Calculated properties

When Zn on Si's site in 4H-SiC (space group P63mc) (4H polytype, hexagonal (h) Si site, charge -1, 1 unpaired electron, no free-carrier scattering, 1e20 defects/cm³, averaged over directions) is calculated with r2SCAN + T-matrix and Boltzmann transport (remark: this method missed its lab check on dopants that give free carriers; the defect's scattering is probably a little low; leaves out scattering by the defect's spin or reorientation; rough, as its electronic state depends on the k-points), the κ_lat(200 K) is 305 W m⁻¹ K⁻¹, the κ_lat(400 K) is 132 W m⁻¹ K⁻¹ and the κ_lat(600 K) is 90.1 W m⁻¹ K⁻¹.
We ran r2SCAN + T-matrix and Boltzmann transport on the nickel interstitial in bixbyite In₂O₃ (space group Ia3̄, no. 206) (N_defect = 1e20 cm^-3, charge state +4, free-carrier scattering omitted) (remark: this method missed its lab check on dopants that give free carriers; the defect's scattering is probably a little low) and found that its κ_lat(200 K) is 10.8 W m⁻¹ K⁻¹, its κ_lat(400 K) is 6.34 W m⁻¹ K⁻¹ and its κ_lat(600 K) is 4.74 W m⁻¹ K⁻¹.
We ran HSE06 (partly with r2SCAN force constants) + T-matrix and Boltzmann transport on the ruthenium interstitial in Si (charge state 0, 2 unpaired spins, defect concentration 1e20 cm⁻³) (remark: the same calculation in r2SCAN missed its lab check; leaves out scattering by the defect's spin or reorientation; from a small supercell, whose images affect the defect strongly) and found that its κ_lat(200 K) is 102 W m⁻¹ K⁻¹, its κ_lat(400 K) is 58.2 W m⁻¹ K⁻¹ and its κ_lat(600 K) is 41.9 W m⁻¹ K⁻¹.
When lanthanum incorporated on the gallium sublattice in corundum-type Ga₂O₃ (1 x 10^20 uncharged defects per cm³, lanthanum relaxed away from the ideal site, mean over crystal directions) is calculated with HSE06 (partly with r2SCAN force constants) + T-matrix and Boltzmann transport (remark: the same calculation in r2SCAN missed its lab check; the change in the bonds probably reaches beyond the atoms calculated), the κ_lat(200 K) is 18.6 W m⁻¹ K⁻¹, the κ_lat(400 K) is 9.18 W m⁻¹ K⁻¹ and the κ_lat(600 K) is 6.30 W m⁻¹ K⁻¹.
When hafnium incorporated on the gallium sublattice in GaSb (N_defect = 1e20 cm^-3, charge state +1, free-carrier scattering omitted) is calculated with r2SCAN + T-matrix and Boltzmann transport (remark: this method missed its lab check on dopants that give free carriers; the defect's scattering is probably a little low), the κ_lat(200 K) is 19.8 W m⁻¹ K⁻¹, the κ_lat(400 K) is 11.9 W m⁻¹ K⁻¹ and the κ_lat(600 K) is 8.56 W m⁻¹ K⁻¹.